* YBiO3 (space group R3c): r2SCAN largest ωLO among the polar modes 579 cm-1
* TbRhO3 (space group Pnma): r2SCAN largest ωLO among the polar modes 648 cm-1